| formula | symmetry | case | functional | remark | result | experiment |
|---|---|---|---|---|---|---|
| rhombohedral YIn(BO$_3$)$_2$ | R-3 | - | r²SCAN+rVV10 | - | volume 11.1 Å³ per atom | - |
| tetragonal Si$_2$H$_2$S$_3$(101) surface | P-42$_1$c | - | r²SCAN+rVV10 | - | surface energy 0.13 J/m² | - |
| Er2(CN2)NBr | Cmmm | (201) surface | band alignment in G0W0 (on r²SCAN's bands) | 4f levels left out | ionisation energy by G0W0 5.55 eV; electron affinity by G0W0 2.23 eV; margin for making hydrogen at pH 7 by G0W0 1.80 eV; margin for making oxygen at pH 7 by G0W0 0.29 eV; limiting margin for splitting neutral water by G0W0 at the most stable face 0.29 eV | - |
| 8H-SiC | P6$_3$mc | Rh-on-Si substitution | r²SCAN, against HSE06's band edges | - | defect's donor level, below the conduction-band bottom 0.84 eV; defect's acceptor level, above the valence-band top 2.29 eV; defect's deepest level, from the nearer band edge 0.84 eV | - |
| LaCuIn | P-62m | - | r2SCAN | - | shear modulus 31 GPa; Young's modulus 82 GPa | - |
| LiNbO3-type ZnGeO$_3$ | R3c | - | r²SCAN+rVV10 | - | bulk modulus 232 GPa | - |
| Tl3GdBr6 | C2 | - | r²SCAN+rVV10 | - | density 5.46 g/cm³; energy above competing phases 73 meV/atom; cohesive energy 3.40 eV/atom | - |
| orthorhombic Ba$_4$Cu$_2$Sc$_2$O$_9$(001) surface | Pmmm | - | r2SCAN | - | work function 5.22 eV | - |
| orthorhombic RbAs | P2$_1$2$_1$2$_1$ | - | HSE06 | - | calculated least direct gap 1.25 eV; calculated band gap with spin-orbit coupling 1.24 eV | - |
| Mg6Ni | Cmcm | (110) surface | the study of adsorption in HSE06 (starting from r²SCAN's structures) | - | adsorption energy of Cl by HSE06 -1.99 eV; adsorption energy of OH by HSE06 -1.67 eV; adsorption energy of Cl less that of OH by HSE06 -0.318 eV | - |
| orthorhombic Ni$_5$ZrO$_4$(BO$_3$)$_2$ | Pmc2$_1$ | - | r²SCAN+U+rVV10 | the magnetic order is undecided | largest atomic moment 1.67 μB; magnetisation 0.13 T; lead of parallel spins over the best other order -19 meV per magnetic atom | - |
| monoclinic Pd$_5$Bi$_2$ | C2/m | interstitial H | r2SCAN | - | binding energy of one added H atom -0.17 eV; volume that one added H atom takes up 3.7 Å³; change of the cell's net moment with one H atom added 0.00 μB | - |
| tetragonal BaAg$_9$Zn$_2$ | I4$_1$/amd | - | r2SCAN | - | volume 19.5 Å³ per atom | - |
| tetragonal Er$_2$MgCu$_2$ | P4/mbm | - | r2SCAN | - | density 7.81 g/cm³; energy above competing phases -20 meV/atom; states at Fermi level 0.97 per eV per atom | - |
| monoclinic HgZn$_2$Se$_3$ | Cc | Tl-on-Zn substitution | the study of a defect (r²SCAN+rVV10, against HSE06's band edges) | - | defect's formation energy in mid-gap, under the growth that favours it 0.29 eV; defect's formation energy in mid-gap on its cheapest site, under the growth that favours it 0.29 eV | - |
| orthorhombic NiTi$_2$O$_5$ | Cmcm | double counting: following, kelvin: 600 | r²SCAN+DMFT at 600 K, paramagnetic | - | paramagnet's gap by DMFT 2.6 eV; paramagnet's largest lasting local moment along one axis by DMFT 1.86 μB; largest instantaneous local moment along one axis by DMFT 1.90 μB | - |
| cubic Mn$_2$FeSi(110) surface | F-43m | - | r2SCAN | - | surface energy 2.07 J/m² | - |
| Bi4Te5S | R-3m | - | r²SCAN+rVV10 | - | magnetic moment 0.00 μB per atom | - |
| monoclinic Cu$_2$HgSiTe$_2$Se$_2$ | C2 | - | HSE06 | - | complexity factor of the holes in HSE06 1.3; hole mass in HSE06, in the lightest direction 0.17 mₑ; hole mass in HSE06, in the heaviest direction 1.20 mₑ; least vertical distance from the holes' band to the next, near its edge, in HSE06 0.09 eV; assured complexity factor of the holes in HSE06 1.3; assured density-of-states mass of the holes in HSE06 0.38 mₑ | - |
| rhombohedral NaSbTe$_2$ | R-3m | - | r²SCAN+rVV10 | - | formation energy -0.54 eV per atom | - |
| cubic Dy$_3$Sb$_5$O$_{12}$ | I-43m | - | r2SCAN | 4f moments left out | magnetic moment 0.00 μB per atom | - |
| stannite Cu$_2$ZnSiS$_4$ | I-42m | - | r2SCAN | - | density 4.05 g/cm³; energy above competing phases -13 meV/atom; cohesive energy 3.88 eV/atom | Cu2ZnSiS4 (orthorhombic wurtz-stannite, Pmn21): density 3.97 g/cm³ (calculated from X-ray cell) |
| Mn3Fe2Ge3 | P63/mcm | - | r2SCAN | - | formation energy -0.14 eV per atom | - |
| CrCu63 | Fm-3m | - | r2SCAN | - | formation energy 0.01 eV per atom | - |